| Compound | Symmetry | Case | Theory | Remark | Result | measured |
|---|---|---|---|---|---|---|
| In4TeSe2S | P3m1, No. 156 | - | PBEsol0 | - | calculated E_gap 1.52 eV | - |
| cubic Li2S | - | +2% biaxial strain parallel to (001) | HSE06@PBE | - | calculated E_gap 4.18 eV | - |
| MoSiC2 | P6_3mc, No. 186 | - | PBEsol | - | cell length a 3.091 Å; lattice parameter c 11.11 Å; density 5.346 g/cm^3; mean nearest-neighbour (NN) spacing 1.925 Å; shortest Si–X distance (X in the first shell) 1.873 Å; longest Si–neighbour distance in the first coordination sphere 1.941 Å | - |
| γ-P3N5 | - | -3.6% biaxial strain parallel to (001) | rSCAN | - | calculated E_gap 3.13 eV | P3N5 (amorphous): optical gap = 5.1 eV (film, approximate value) |
| HfVO4 | I-4m2, No. 119 | initial space group I-4m2 | PBEsol | - | near-Fermi-level density of states (DOS, window half-width ≈ 0.2 eV) 0.552 states/eV per atom; electron spin polarization in an energy window around EF 94.27 %; largest atomic spin magnetic moment 0.995 Bohr magnetons | - |
| MgLiSn | F-43m, No. 216 | - | PBE | - | mean atomic volume 22.1 Å^3/atom | - |
| Nb3CoPd2Ge3 | Amm2 | - | SevenNet-0 (machine-learned potential) | - | Hill-averaged shear modulus GH 33.34 GPa; VRH-averaged elastic modulus E 93.27 GPa | - |
| 1T-HfSe2 | - | +1% biaxial strain parallel to (0001) | PBE+D3(BJ) | doubtful: the gap is so narrow that the bands may be inverted | me* 0.44 m0 | - |
| Ni2HgSn | P6mm, No. 183 | - | SCAN | doubtful: it includes the strain energy of another functional's geometry | ΔEf -0.07 eV per atom | - |
| BaSrZrNbO6 | F-43m, No. 216 | +0.8% biaxial strain parallel to (110) | PBEsol | - | calculated E_gap 0.00 eV | - |
| BiSbSe2Te | - | free-standing 2D crystal, uniaxially strained by +4% along a shortest lattice vector | PBEsol | - | valence band maximum below the vacuum level 5.61 eV | - |
| BiTaCl8 | P2, No. 3 | - | r²SCAN | - | calculated minimum direct band gap 2.566 eV | - |
| GeO2 | P6222 | on the lattice of TiO2 | PBEsol | - | mean nearest-neighbour (NN) spacing 1.806 Å; ⟨dNN⟩ (Ge site, 4-fold coordination) 1.806 Å | - |
| Ga3AlO6 | R32, No. 155 | R32 ordering, 50% unlike pairs | PBEsol | - | mean atomic volume 9.4 Å^3/atom | - |
| YPd3N2I2 | Cc, No. 9 | -3% biaxial strain parallel to (001) | PBE | - | mean atomic volume 22.3 Å^3/atom | - |
| GeSb | Fm-3m, No. 225 | - | PBEsol | - | bulk modulus B0 71 GPa | - |